Calculated properties

AlCa₂O₆V (P2₁/c, No. 14) / r2SCAN meta-GGA / energy separation between the two highest valence bands 0.00 eV
Ca4Al6WO16 (I-43m) / r2SCAN meta-GGA / energy separation between the two highest valence bands 0.15 eV
hexagonal lanthanum trichloride / r²SCAN+rVV10 / energy separation between the two highest valence bands 0.00 eV
Na₃PaSn₂Te₆ (C2/m, No. 12) / r²SCAN+rVV10 / energy separation between the two highest valence bands 0.34 eV
AgLaSnTe₃ (Cmcm, No. 63) / r²SCAN+rVV10 / energy separation between the two highest valence bands 0.09 eV
BKO₄Si (P31c, No. 159) / r2SCAN meta-GGA / energy separation between the two highest valence bands 0.00 eV
K3Sr2SbO6 (C2/m) / r2SCAN meta-GGA / energy separation between the two highest valence bands 0.03 eV
F₂O₃SeZn₂ (Pnma, No. 62) / r2SCAN meta-GGA / energy separation between the two highest valence bands 0.00 eV
Br₆Li₂MgSn (R3, No. 146) / r²SCAN+rVV10 / energy separation between the two highest valence bands 0.93 eV
ZnC₂O₄·4H₂O (P3₁21, No. 152) / r²SCAN+rVV10 / energy separation between the two highest valence bands 0.00 eV
BaFO₂Sc (P4/mmm, No. 123) / r2SCAN meta-GGA / energy separation between the two highest valence bands 1.20 eV
Ag₅Te₄Y (Immm, No. 71) / r²SCAN+rVV10 / energy separation between the two highest valence bands 0.42 eV